Q: What does r2SCAN+rVV10 give for orthorhombic thorium ditelluride (space group Immm, no. 71)?
A: The theoretical E_g is 0.00 eV.

Task: estimate the GGA-PBEsol result for ballistically displaced Tl in GaSb subjected to +2% strain.
Answer: vacancy–interstitial pair formation energy 2.88 eV

Task: estimate the r2SCAN+rVV10 result for orthorhombic InPtCl₇(001) surface (space group C222, no. 21).
Answer: valence band maximum below the vacuum level 7.92 eV

Task: estimate the r²SCAN result for orthorhombic BeNiMg₂Si₂ (space group Pmn2₁, no. 31).
Answer: formation energy ΔE_cp relative to the most competing phases 106 meV/atom and density of states at the Fermi level 0.35 per eV per atom

Q: What does r²SCAN give for the (10-10) surface of PrPd2H2 (space group P6/mmm)?
A: The specific surface energy is 1.03 J/m².

Q: What does GGA-PBE give for the Cu Σ5(310) GB with both O and Y?
A: The interface separation work (W_sep) is 1.13 J/m², the grain-boundary segregation energy E_seg is -2.54 eV per solute, the embrittling potency ΔE_emb is 0.813 eV per solute and the E_seg (weakest-bound solute) is -2.91 eV.

Task: estimate the G0W0 with spin-orbit coupling result for tetragonal K₄O₅S (space group I4̄, no. 82).
Answer: theoretical E_g 3.95 eV

Measurements on K2SnBr6 (phase not stated) find a formation enthalpy of -1218 kJ/mol (298 K).
Task: estimate the r2SCAN+rVV10 result for K2SnBr6 (space group P4/mnc).
Answer: formation energy per atom -1.36 eV/atom

Q: What does r2SCAN-D4 give for the system CF(CH₃)₂(CN)?
A: The molar lattice energy is 54.6 kJ mol⁻¹ and the V_m is 71.2 cm³/mol.

Task: estimate the r²SCAN result for tetragonal Si₃O₅Br₂ (space group I4̄, no. 82).
Answer: formation energy per atom -2.45 eV/atom

Q: What does HSE give for monoclinic Re₃Rb₂Se₆ (space group C2/c, no. 15)?
A: The theoretical E_g is 1.90 eV.

Q: What does r²SCAN give for tetragonal BeY₂BaO₅ (space group I4/mcm, no. 140)?
A: The modulus of elasticity in shear is 94 GPa and the Young's modulus (Y) is 235 GPa.